Calculated properties

compound  space group  case  method  remark  result
PtMo<sub>5</sub>  Cmmm  -  HSE06  doubtful: it includes the strain energy of another functional's geometry  formation enthalpy 0.07 eV per atom
SrSnO3  Imma  +2.25% shear strain between [001] and [100]  PET-OMAD-S+D3(BJ) (machine-learned potential)  -  strain energy E<sub>s</sub> 1.101 meV/atom; τ 1.301 GPa
Pt<sub>2</sub>CdSi<sub>2</sub>  C2/m  -  rev-vdW-DF2  -  average DOS within approximately ±0.2 eV of the Fermi level 0.340 states/eV per atom
AlIn<sub>3</sub>P<sub>2</sub>  Ibam  with the lattice vectors of Na<sub>3</sub>AlP<sub>2</sub>  r2SCAN  -  average DOS within approximately ±0.4 eV of the Fermi level 0.346 states/eV per atom
PdNiCo<sub>4</sub>Y<sub>6</sub>  I4/mmm  uniaxial strain ∥ [100]: -2.4%  r2SCAN  -  softest optical mode frequency at q = 0 (negative if unstable) 69.02 1/cm
Zr<sub>2</sub>HfS<sub>2</sub>Se<sub>4</sub>  P3m1  +0.75% isotropic strain within the (0001) plane  TASK  -  calculated smallest direct gap 1.672 eV
NaK<sub>2</sub>SbO<sub>4</sub>  I-4  -  MGGAC  doubtful  directionally averaged hole effective mass (harmonic mean) 8.949 m₀
GaAl<sub>3</sub>Se<sub>6</sub>  Cm  -  LDA  -  directionally averaged hole effective mass (harmonic mean) 0.443 m₀; Ga<sub>2</sub>Se<sub>3</sub>–Al<sub>2</sub>Se<sub>3</sub> mixing energy (I41md endmembers as reference) 0.999 meV/atom